Simulation summary

Ni4ZnAl3 in P4/mmm, (110) surface, 4.0 Å film by HSE12 (remark: doubtful: it includes the strain energy of another functional's geometry) -> γ_surf 1.78 J m-2
Pt4PdNi3Ge8 in Cm, Cu substituting for Ni (site 3 of 3), 1 in 6 by r2SCAN -> substitution energy 0.94 eV
ZrBrCl, sheet by LDA -> electron affinity 4.15 eV
Zn8Zr3Hf in P3m1, #156, neutral zirconium vacancy (V_Zr) (next to 1 Hf, 12 Zn and 3 Zr), supercell size: 36 atoms, reference: pure elements by r²SCAN+SOC -> defect formation enthalpy ΔHf 1.62 eV